Simulation summary

We ran HSE06 hybrid DFT on the magnesium manganese hydride Mg₂MnH₇ (P4̄2m) and found that its calculated smallest direct gap is 3.01 eV. We ran PBE0 on Li2LuScO4 (I-4m2) and found that its magnetic moment per atom is 0.00 μB per atom.